formula  system  functional  remark  result
adsorbate-free Si(001)-(2×1) strained biaxially by −3.0% in the surface plane  reaction Si2H6(g) → SiH3* + SiH3* (dissociative adsorption; the two halves go to facing atoms of two dimer rows) at whichever two nearby dimer atoms give the lowest path (bare Si and bare Si), 2.22 nm² surface cell  r²SCAN+rVV10  not checked against measurements  E_ads of the unreacted molecule (negative = bound) -0.62 eV; energy of reaction from isolated reactants to product, at the best site identified -2.51 eV
fluorinated α-phase Al2O3(0001) with 15.3 F per square nanometre  ligand transfer F* + HI → I* + HF, which hands I to a top Al atom (originally bonded to 3 O and 3 F), 1.37 nm² surface cell  r²SCAN+rVV10  not checked against measurements  adsorption energy E_ads prior to reaction, with negative values for exothermic adsorption -0.16 eV; net reaction energy including product desorption, relative to the separated reactants 1.92 eV; ΔE from separated reactants to adsorbed products, prior to desorption 1.75 eV; reaction energy of the product desorption step 0.17 eV